MgAl2Se4 [No. 156] by HSEsol => calculated E_g 1.2 eV
FrBHBr3 [Pnma] by DD-r2SCANH with spin-orbit coupling => calculated E_g 7.5 eV